{"formula": "Al1 Pd2 Sc4", "sg": "R-3m, no. 166", "case": "(0001) surface, slab thickness = 22.0 Å", "xc": "PBEsol", "surface energy [J/m2]": 1.01}
{"formula": "ordered K2.5Li0.5Sb", "sg": "R-3m, no. 166", "case": "(10-10) surface, slab thickness = 8.6 Å", "xc": "SevenNet-0 (machine-learned potential)", "surface energy [J/m2]": 0.17}
{"formula": "L12 MnPd3", "case": "(111) surface, slab thickness = 11.1 Å", "xc": "HSE06", "remark": "doubtful: it includes the strain energy of another functional's geometry", "surface energy [J/m2]": 1.30}
{"formula": "ZrTaSi", "sg": "I4/mmm", "case": "(001) surface, 21.9 Å film", "xc": "PET-OMat-S (machine-learned potential)", "surface energy [J/m2]": 1.50}